CH₃CO(ads) → CH₃(ads) + CO(ads) on Ru(0001) by harmonic transition-state theory on RPBE//rev-vdW-DF2 → log10 k_fwd (s⁻¹) at 200 °C 1.7, log10 k_fwd (s⁻¹) at 300 °C 3.6, log10 k_fwd (s⁻¹) at 400 °C 4.9, log10(k_rev/s⁻¹) at 300 °C, per site at unit coverages -3.1
surface reaction Mo(C₆H₆)₂(ads) → Mo(C₆H₆)(ads) + C₆H₆(ads) on NH-covered Mo(110) (4.6 NH per nm²), 1.75 nm² cell by harmonic transition-state theory on RPBE//rev-vdW-DF2 (remark: the saddle is mainly another motion than the bond's breaking; may be too fast, as any rise to the separated fragments isn't counted; the reactant is unbound in this method, so this means little) → log10 k_fwd (s⁻¹) at 200 °C 0.4, log10 k_fwd (s⁻¹) at 300 °C 2.6, log10 k_fwd (s⁻¹) at 400 °C 4.1